SrPdCuZn (R3m) by DFT-PBEsol => ρ(300 K) 12 uOhm cm
Ti₅WC₃ (P3m1) by DFT-PBEsol => ρ(300 K) 45 uOhm cm
Y₂CuPd (Fm-3m) by DFT-PBEsol => ρ(300 K) 21 uOhm cm
Zr₄C₂SbTe (P-6m2) by DFT-PBEsol => ρ(300 K) 26 uOhm cm
rock-salt titanium monocarbide, +1.5% uniaxial deformation along [001] by DFT-PBEsol => ρ(300 K) 13 uOhm cm; vs experiment: unstrained TiC (Fm-3m): resistivity = 52 μΩ cm
SrZnInGe₂ (Imm2) by DFT (r2SCAN) => ρ(300 K) 22 uOhm cm
Ca₂Ir₂AlSi (P4mm) by DFT-PBEsol => ρ(300 K) 26 uOhm cm
IrRh (R-3m) by DFT-PBEsol => ρ(300 K) 5 uOhm cm
Ti₂ZnGa₃ (R-3m) by DFT (r2SCAN) => ρ(300 K) 31 uOhm cm
PtGaAl₂ (Cmcm) by DFT-PBEsol => ρ(300 K) 18 uOhm cm
Y₃AlN (Pm-3m) by DFT-PBEsol => ρ(300 K) 23 uOhm cm
Sc₂HfPd (P4/mmm), at the lattice parameters of Sc₂HfCu by DFT-PBEsol => ρ(300 K) 38 uOhm cm
TiZn₂Sb (I-4m2) by DFT (r2SCAN) => ρ(300 K) 28 uOhm cm
Ti₂V₂W₃ (R-3m) by DFT (r2SCAN) => ρ(300 K) 34 uOhm cm
Ca₂Mg₃Pd (R-3m) by DFT (r2SCAN) => ρ(300 K) 14 uOhm cm
Lu2ScZrP4 (P2/m) by DFT-PBEsol => ρ(300 K) 15 uOhm cm